{"compound": "amorphous In-Ga-O with In:Ga = 1:5", "system": "Ga atom (bonded to 4 O; to 5 O without the defect; 2.14 Å from the defect) at an O vacancy with two H 3.9 and 4.1 Å away (charge 0; as two H on metals; the missing O was bonded to 3 Ga; the metals nearest to the vacant site are Ga at 2.1 Å, Ga at 2.1 Å, Ga at 2.8 Å, Ga at 2.9 Å and Ga at 2.9 Å)", "method": "r2SCAN meta-GGA", "remark": "not checked against measurements; a learned potential made the glass; includes a lasting rearrangement of the glass; with the core hole its sign may differ", "initial-state contribution to the Ga 1s binding energy shift from the average over Ga atoms in the defect-free film [eV]": 0.46, "change in the atom's initial-state Ga 1s binding energy on introducing the defect [eV]": 0.04}
{"compound": "amorphous Ga-Zn-O with Ga:Zn = 2:1", "system": "Ga atom (with a share of the trapped electrons; neighbours O at 1.86, 1.87 and 1.92 Å; nearest metal Ga at 2.43 Å; 1.75 Å from the defect) at an O vacancy (charge 0; the missing O was bonded to 2 Ga and 1 Zn; nearest metals Ga at 1.4 Å, Ga at 1.7 Å, Zn at 2.3 Å, Ga at 3.1 Å and Ga at 3.1 Å)", "method": "r2SCAN meta-GGA", "remark": "not checked against measurements; a learned potential made the glass; with the core hole its sign may differ", "initial-state contribution to the Ga 1s binding energy shift from the average over Ga atoms in the defect-free film [eV]": -0.19, "change in the atom's initial-state Ga 1s binding energy on introducing the defect [eV]": 0.14}
{"compound": "amorphous In-Ga oxide (In:Ga = 1:2)", "system": "Ga atom (bonded to 4 O; 2.75 Å from the defect) at interstitial H (charge -1; as H on metal; nearest metals Ga at 1.6 Å, In at 2.1 Å, Ga at 2.8 Å, Ga at 2.8 Å and Ga at 2.8 Å)", "method": "r2SCAN meta-GGA", "remark": "not checked against measurements; a learned potential made the glass; usually not the lowest form at this charge; without the cell's charged background, about 0.2 eV higher per unit of positive charge; with the core hole its sign may differ", "initial-state contribution to the Ga 1s binding energy shift from the average over Ga atoms in the defect-free film [eV]": -0.03, "change in the atom's initial-state Ga 1s binding energy on introducing the defect [eV]": 0.16}